Computed values

* As$_{2}$Se$_{3}$ in the amorphous state, one N2 molecule, transition state with closest guest–host pair N···As at 2.96 Å, in one cell's bottleneck centred 2.17 Å from the nearest atom of the glass without the guest: r2SCAN+rVV10 (remark: a learned potential made the glass; one of the path's saddles is unconfirmed, so the barrier may be too low; a lower path may be missing; the top is approximate, as no saddle converged) net Bader charge on the molecule -0.12 e, intramolecular bond distance 1.117 Å, Δr$_{max}$ of the host atoms 1.62 Å, E$_{strain}$ (glass) 0.76 eV